Simulation summary

compound; symmetry; system; method; result
Sr4Ag2HgCd3V6O24; C2/c; temperature: 300, doping: 20; a constant relaxation time in r2SCAN with spin-orbit coupling; "CRTA Seebeck coefficient α at an n-type carrier density of 10²⁰ cm⁻³ and 300 K -260 μV K⁻¹; constant-relaxation-time thermoelectric power for 10²⁰ holes/cm³ at room temperature 334 μV K⁻¹"
CuSbTeSe; R3m; temperature: 300, bands: hse06, doping: 20; Boltzmann transport at a constant relaxation time (r2SCAN's bands fitted to HSE06's, with spin-orbit coupling); "CRTA Seebeck coefficient α at an n-type carrier density of 10²⁰ cm⁻³ and 300 K -35 μV K⁻¹; electron conductivity effective mass m*_c (n = 10²⁰ cm⁻³, T = 300 K) 0.21 m_0; n-type N_v*K* at room temperature and a carrier density of 10²⁰ cm⁻³ 1.3; maximum n-type power factor at room temperature (τ = 10 fs) 2.3 μW/(cm K²); peak thermoelectric power factor (PF) for electrons along the most favorable axis at room temperature with a constant relaxation time of 10 fs 8.9 μW/(cm K²); best-to-worst-axis S²σ ratio at room temperature, at the electron concentration that maximises the best-axis S²σ 1.8"